When an O atom (bonded to 2 Ga and 2 Zn at 1.87 to 2.05 Å) in amorphous phase of In-Ga-Zn-O with 1:3:6 cation stoichiometry (defect-free, melt-quenched sample 7) is calculated with LAK on r2SCAN geometries (remark: such values missed their lab check; a learned potential made the glass; the sign means little, as η is near 1), the quadrupole coupling C_Q of ¹⁷O is 3.37 MHz.

When H_ad on free-standing ML WSi₂N₄ is calculated with r2SCAN+rVV10 with spin–orbit coupling (remark: one charge is never the lowest in HSE06 (negative U); such values missed their lab check), the transition level above valence band (+1/0) is 0.96 eV, the transition level below conduction band (+1/0) is 1.27 eV, the transition level relative to the vacuum level (+1/0) is -4.26 eV, the transition level above valence band (0/-1) is 0.62 eV, the transition level below conduction band (0/-1) is 1.61 eV and the transition level relative to the vacuum level (0/-1) is -4.60 eV.

When zinc blende AlN with Be on 12.5% of the cation sites and Ge on 12.5% of the cation sites (stress-free, one quasi-random Al36Be6Ge6N48 cell) is calculated with HSE06 on r2SCAN+rVV10 geometries (remark: not checked against measurements), the energy relative to the wurtzite phase is 9.7 meV per formula unit.

When Co_Ti in rutile TiO₂ (charge 0, spin 1/2, about C1 symmetry, nucleus: O with 1 Co at 1.89 Å and 2 Ti at 1.92 to 1.98 Å, 1.89 Å from the atom with the most spin, mean of 3 alike) is calculated with HSE (remark: a lower, rearranged state exists), the isotropic ¹⁷O hyperfine coupling a is -1.08 MHz, the axial ¹⁷O hyperfine coupling b (A∥ = a + 2b) is 7.40 MHz, the quadrupole coupling eQVzz/h of ¹⁷O is -5.73 MHz, the field-gradient asymmetry η is 0.46, the net spin on the atom (in its Voronoi cell) is -0.021 electrons and the net p spin on the atom (in its PAW sphere) is -0.019 electrons.

We ran GGA-PBEsol on the band of the Si-Cl stretch of Cl bonded to Si (mixed with the motion of the slab's own bonds; one mode per cell) at the reacting site after the step BCl3(g) → BCl2* + Cl* (at two bonded surface atoms (bare Si and bare Si)) on otherwise H-covered Si(110) (1.3 nm² cell) (remark: the product may have lower forms) and found that its mean length of the stretching bonds is 2.097 Å.

When a surface O atom (bonded to 2 Ga, and to Ti of the adsorbate; 1.6 Å below the adsorbate-free surface's top heavy atom) beside the adsorbed product of the step O-H* + Ti(NMe2)4 → O-Ti(NMe2)3* + HNMe2 on (010) β-Ga₂O₃ hydroxylated to 5.8 bridging and 5.8 terminal OH/nm² (at a coverage of 0.73/nm²) is calculated with r2SCAN on r2SCAN+rVV10 geometries (remark: the product may have lower forms), the Bader charge of O (ground state) is -1.28 e and the Bader charge of O (with the core hole, counting its charge) is -0.78 e.

When B1 P1 (F4̄3m) (under [100] uniaxial tensile stress) is calculated with RPBE (remark: the same calculation in r2SCAN missed its lab check; in r2SCAN an instability sets in before the peak), the ideal tensile strength (first peak of the true stress) is 65.4 GPa.

When the gas-phase ligand exchange Mo((CH3)3CN)2(N(CH3)2)2 + SiH(CH3)3 → MoH((CH3)3CN)2(N(CH3)2) + Si(CH3)3(N(CH3)2) is calculated with ωB97M-V//ωB97X-D3(BJ) (remark: not checked against measurements), the reaction enthalpy at 298 K is -9.9 kJ/mol, the Gibbs energy of reaction at 100 °C and 1 bar is -13.4 kJ/mol, the Gibbs energy of reaction at 200 °C and 1 bar is -14.9 kJ/mol, the Gibbs energy of reaction at 300 °C and 1 bar is -16.5 kJ/mol and the Gibbs energy of reaction at 400 °C and 1 bar is -18.2 kJ/mol.

When the reaction ScCp2Cl* → ScCp2* + Cl* on Al/Sc-terminated Al3Sc(111) precovered with 10.3 Sc per nm² (2.03 nm² cell) is calculated with r2SCAN+rVV10//rev-vdW-DF2 (remark: the same calculation in rev-vdW-DF2 missed its lab check on clean surfaces' barriers; may include the slab's own magnetism; the program warned about an electronic state), the energy of the transition state relative to the gas-phase reactant is -3.29 eV.

When V_Sc in cubic Sc₂O₃ (Ia3̄) (Sc site in a shell of 6 O, mean radius 2.12 Å, charge states 0 and -1 with net moments of 1 μB and 0 μB respectively) is calculated with DD-r2SCAN (remark: one charge is never the lowest (negative U)), the transition level above valence band (0/-1) is 2.50 eV and the transition level below conduction band (0/-1) is 4.21 eV.

We ran r2SCAN ΔSCF on HSE06 geometries on an O atom (bonded to 3 Ga at 1.83 to 1.93 Å; 5.0 Å from the defect's centre; 5.7 Å into the β-Ga2O3 from the interface) at an O vacancy with added 2 H (charge +2; 2.4 Å into the β-Ga2O3 from the interface) in a stack of β-Ga₂O₃(2̄01) capped with amorphous Al₂O₃ (remark: atoms' shifts narrowly missed their lab check; one small model of the interface; the glass has partly ordered) and found that its core-level O 1s binding-energy shift (relative to the same atom without the defect) is 0.46 eV.

When an O atom (bonded to 1 In and 3 Zn; 3.38 Å from the defect) at interstitial H (charge -1; as a hydroxyl; nearest metals Zn at 2.2 Å, Zn at 2.4 Å, Zn at 2.5 Å, Zn at 2.5 Å and Zn at 2.6 Å) in amorphous ternary oxide containing indium and zinc in a mole ratio of 1 to 2 is calculated with HSE06 on r2SCAN geometries (remark: such values missed their lab check; a learned potential made the glass; it may ionize in a larger cell; metals trap two of the electrons, and in HSE06 such forms are almost never as stable as charge +1; includes a lasting rearrangement of the glass), the quadrupole coupling C_Q of ¹⁷O is -2.79 MHz.

When the La_Hf–Hᵢ complex in ferroelectric orthorhombic HfO₂ (charge +1, spin 1/2, about C1 symmetry, nucleus: Hf with 7 O at 2.02 to 2.26 Å, 4.02 Å from the atom with the most spin) is calculated with PBEsol on HSE06 geometries (remark: a lower, rearranged state exists; the electron may be partly the host's own), the net spin on the atom (in its Voronoi cell) is 0.007 electrons.

We ran GGA-PBEsol on the band of the antisymmetric deformation of CH3 bonded to C (mixed with the bend of CH bonded to two C and Ru; 3 modes per cell) at the reacting site after the step N-H* + Ru(EtCp)(dmpd) → N-Ru(EtCp)* + Hdmpd (dmpd = 2,4-dimethylpentadienyl) on β-Si₃N₄(0001) with 6.0 NH₂/nm² and 6.0 NH/nm² (simulation cell of 1.5 nm²) (remark: such values missed their lab check in r2SCAN+rVV10; the product may have lower forms) and found that its harmonic wavenumber (intensity-weighted mean) is 1434 cm-1.

When adsorbed Al(CH₃)₃ on Rh(111) bearing 1.3 preadsorbed 1,1,1,5,5,5-hexafluoroacetylacetonate (hfac) groups per nm² (1.57 nm² cell, hfac: hexafluoroacetylacetonate) is calculated with rev-vdW-DF2 (remark: this method missed its lab check on clean surfaces; an adsorbed state may be short-lived; the clean surface's cell may differ in width), the change in adsorption energy from the clean surface (positive if weaker) is -0.17 eV.

When vacancy-mediated migration of bismuth in N1 Ti2 (P4₂/mnm) (Ti sublattice, paired with V_Ti, rich limits at the elemental references or the onset of spontaneous vacancy formation, other compounds not considered) is calculated with RPBE on r2SCAN geometries (remark: the same calculation in r2SCAN missed its lab check; diffusion in real samples may be far faster), the activation energy of diffusion with equilibrium vacancies (Ti-rich) is 3.78 eV and the activation energy of diffusion with equilibrium vacancies (N-rich) is 2.01 eV.

When gaseous WHCl3 (name: trichlorohydridotungsten) is calculated with binary-encounter-Bethe (BEB) theory on G0W0 levels//ωB97X-D3(BJ) (remark: not checked against measurements), the total electron-impact ionization cross section at 10 eV is 0.231 Å², the total electron-impact ionization cross section at 12 eV is 0.546 Å², the total electron-impact ionization cross section at 15 eV is 2.48 Å², the total electron-impact ionization cross section at 20 eV is 6.56 Å², the total electron-impact ionization cross section at 30 eV is 11.6 Å² and the total electron-impact ionization cross section at 50 eV is 15.3 Å².

We ran HSE on a C-site vacancy close to the SiO₂/4H-SiC interface, model 3 with SiO₂ on both polar faces (3.2 Å into the 4H-SiC from interface 2, the C face, (000-1), of 4H-SiC against SiO2, at a site bonded to 4 Si, Fermi level at the VBM of 4H-SiC, against graphite) (remark: one site in one model; not checked against measurements) and found that its formation energy (charge +2) is 1.79 eV.

We ran r2SCAN+rVV10 on the ligand transfer F* + HCOOH → HCOO* + HF, which hands HCOO to a top Li atom (originally bonded to 5 F) on (100) LiF surface (cell area 1.18 nm²) (remark: not checked against measurements; the ligand ends on another atom) and found that its reaction energy (from the separated reactants to the separated products) is 0.59 eV.

When a near-interface V_As in a pseudomorphic In₀.₅Al₀.₅As/In₀.₅Ga₀.₅As(001) heterostructure (In₀.₅Ga₀.₅As side of interface 1, d = 6.6 Å, NN = 2 Ga + 2 In) is calculated with TASK (remark: one site in one model; one charge is only metastable; the defect moves or rebonds away from this site; not converged with the cell's size; the same calculation in HSE06 missed its lab check), the transition level above valence band of In0.5Ga0.5As (-1/-3) is 1.04 eV and the transition level above valence band of In0.5Ga0.5As (-2/-3) is 0.96 eV.

When polar orthorhombic (Pca21) ZrO₂ with Ba on 6.25% of the cation sites and Ta on 12.5% of the cation sites (cell and ions relaxed to zero stress, single Zr₂₆Ta₄Ba₂O₆₄ SQS cell) is calculated with r2SCAN+rVV10, the mean Bader charge of Ta is 3.03 e, the mean Bader charge of Zr is 2.68 e, the mean Bader charge of Ba is 1.53 e and the mean Bader charge of O is -1.33 e.

When SiH₃* on Mo₃Si(110) (Si-terminated) with 5.9 I per nm² pre-adsorbed (A = 1.35 nm²) is calculated with RPBE//rev-vdW-DF2 (remark: the same calculation in rev-vdW-DF2 missed its lab check on clean surfaces; an adsorbed state may be short-lived), the formation energy (against SiH4(g) and H2(g)) is 0.97 eV and the change in adsorption energy from the clean surface (positive if weaker) is 1.64 eV.

When GaAs:Sb (F-43m, [Sb] = 1.4×10²¹ cm⁻³, 6.25% of the As sublattice) (neutral dopants in a periodic supercell, undoped r2SCAN lattice parameters, without SOC) is calculated with LAK on r2SCAN geometries (remark: not checked against measurements), the dopant scattering potential for electrons (rms matrix element times cell volume, between states 1.11 Å⁻¹ apart and 0.41 eV from the band edge) is 43 eV Å³.

When the band of the Zr-O stretch of O bonded to Hf and Zr (mixed with the symmetric Hf-O stretch of O bonded to Hf and Zr; the higher in wavenumber of 2 such; one mode per cell) at the reacting site after the step O-H* + O-HfCl3* → (O)2HfCl2* + HCl (earlier: HfCl4 binds at O-H and loses Cl as HCl) on hydroxylated m-ZrO₂(1̄11) with 4.5 bridging OH/nm² (simulation cell of 1.3 nm²) is calculated with GGA-PBEsol (remark: not checked against measurements; the product may have lower forms; rough, from few k-points), the infrared intensity (per cell, summed over both in-plane directions) is 110 km/mol.

We ran r²SCAN on cleavage on the (100) plane of Be1 Te1 (F4̄3m) (stepped cut, 5.66 × 5.66 Å cell) (remark: not checked against measurements; the clean faces are a reconstruction, which may need heat to form; may depend on the slab's thickness) and found that its relaxed work of separation (both faces together, for the lowest structure found in r2SCAN) is 1.509 J/m².

When a 6-atom Re cluster on bare CoSi2(111), ending in a Si-Co-Si trilayer (lowest heaped or upright form) is calculated with r2SCAN+rVV10, the shortest Re-Re distance within the cluster is 2.33 Å, the shortest distance to a surface Si atom is 2.37 Å, the net Bader charge on the cluster is -0.84 e, the net Hirshfeld spin moment on the cluster is 1.1 μB and the adhesion energy against the free cluster frozen in this shape (positive if bound) is 20.84 eV.

When gaseous NHF2 (name: difluoroamine) is calculated with binary-encounter-Bethe (BEB) theory on G0W0 levels//ωB97X-D3(BJ) (remark: not checked against measurements), the electron-impact ionization rate coefficient (Maxwellian electrons, kT = 2 eV) is 1.9e-17 m³/s, the electron-impact ionization rate coefficient (Maxwellian electrons, kT = 3 eV) is 2.6e-16 m³/s, the electron-impact ionization rate coefficient (Maxwellian electrons, kT = 5 eV) is 2.6e-15 m³/s and the electron-impact ionization rate coefficient (Maxwellian electrons, kT = 10 eV) is 1.9e-14 m³/s.

We ran HSE06 on r2SCAN geometries on an O atom (bonded to 3 Ga; 3.67 Å from the defect) at an O vacancy (charge 0; the missing O was bonded to 3 Ga; nearest metals Ga at 1.5 Å, Ga at 1.6 Å, Ga at 2.8 Å, Ga at 3.1 Å and Ga at 3.7 Å) in amorphous ternary oxide containing gallium and zinc in a mole ratio of 5 to 1 (remark: such values missed their lab check; a learned potential made the glass) and found that its quadrupole coupling C_Q of ¹⁷O is 5.09 MHz.

When a shorted capacitor of wurtzite Al0.67Sc0.33N (0001) on Pt(111) and under Ti(0001) (8 cation planes thick, ordered alloy with zigzag chains of the rarer cation, fcc Pt and hcp Ti strained to fit the film, single domain, polarized toward the top interface, at the interface that the polarization points away from) is calculated with r2SCAN+rVV10 (remark: not checked against measurements; an electrode reconstructed; an interface reacted), the areal density of contacts from the film's Al to the electrode's Pt is 21.7 per nm², the shortest length of contacts from the film's Al to the electrode's Pt is 3.00 Å and the mean length of contacts from the film's Al to the electrode's Pt is 3.04 Å.

We ran LAK on r2SCAN geometries on an O atom (bonded to 2 In and 1 Zn; 3.53 Å from the defect) at an O vacancy with one H 2.6 Å away (charge -1; as H on metal; the missing O was bonded to 2 In and 2 Zn; the metals nearest to the vacant site are In at 1.6 Å, In at 2.0 Å, Zn at 2.2 Å, Zn at 2.3 Å and Ga at 3.4 Å) in InGaZnO₄ in a low-density amorphous state at 5.24 g/cm³ (remark: such values missed their lab check; a learned potential made the glass; metals trap two of the electrons, and in HSE06 such forms are almost never as stable as charge +1) and found that its quadrupole coupling C_Q of ¹⁷O is 4.89 MHz.

When Si-substituted GaAlAs₂ (P-4m2, 3.12% of As atoms replaced, dopant density 6.8×10²⁰ cm⁻³) (periodically doped ordered alloy, neutral impurities, r2SCAN cell parameters from before doping, excluding SOC) is calculated with HSE06 on r2SCAN geometries (remark: this method missed its lab check), the rise of the absorption edge (undoped host with as many holes in rigid bands) is 0.254 eV, the optical effective mass (undoped host with as many holes in rigid bands) is 0.470 m_e and the unscreened plasma energy (undoped host with as many holes in rigid bands) is 1.42 eV.

When a free-standing 2.92 nm thick (110) film of Al2 Pt1 (Fm3̄m) (14-atomic-layer film with current flowing along [11̄0] at 300 K) is calculated with r²SCAN (remark: not checked against measurements), the ballistic conductance per width is 26.3 G₀/nm, the ballistic conductance per cross-sectional area is 0.698 ×10¹⁵ S/m², the ratio to the bulk's ballistic conductance per area is 0.784 and the ratio to the bulk's conductivity (at the same constant relaxation time) is 0.639.